Computed values

[DFT (r2SCAN)] Hf3PdS6 (R-3, #148): enthalpy of formation = -1.57 eV/atom
[r2SCAN+rVV10] C7H8N2O2 (Cc, #9): enthalpy of formation = -0.14 eV/atom
[DFT (r2SCAN)] ThCr2Si2-type Ni2CeAs2: enthalpy of formation = -0.86 eV/atom
[DFT (r2SCAN)] Cu2RhY8 (C2/m, #12): enthalpy of formation = -0.23 eV/atom
[DFT (r2SCAN)] Ga4RhRu2Y (R-3m, #166): enthalpy of formation = -0.56 eV/atom
[r2SCAN+rVV10] BiSnLa (Cmcm, #63): enthalpy of formation = -0.86 eV/atom
[DFT (r2SCAN)] Fe2Pd5 (C2/c): enthalpy of formation = -0.13 eV/atom
[r2SCAN+rVV10] ordered Ba0.5Sr0.5RhSi (P4mm, #99): enthalpy of formation = -0.83 eV/atom
[r2SCAN+rVV10] C10H10Br2CdN2S2 (Fdd2, #43): enthalpy of formation = -0.15 eV/atom
[r2SCAN+rVV10] C8H4F3N (P21/c): enthalpy of formation = -0.39 eV/atom
[DFT (r2SCAN)] Y2SiAs (Cmcm, #63): enthalpy of formation = -1.32 eV/atom
[DFT (r2SCAN)] Zr3Si (Pnma, #62): enthalpy of formation = -0.55 eV/atom; vs experiment: Zr3Si (P42/n): formation enthalpy -52 kcal/mol, or -0.564 eV/atom (single crystal, 298.15 K)
[r2SCAN+rVV10] Sr3NI3 (C2/m, #12): enthalpy of formation = -1.60 eV/atom
[r2SCAN+rVV10] PuCs2I2Cl2 (I4/mmm, #139): enthalpy of formation = -1.99 eV/atom
[DFT (r2SCAN)] WNb2Ta (P4/mmm, #123): enthalpy of formation = -0.01 eV/atom
[r2SCAN+rVV10] C10H12CdCl2CuN4O7 (P-1): enthalpy of formation = -0.55 eV/atom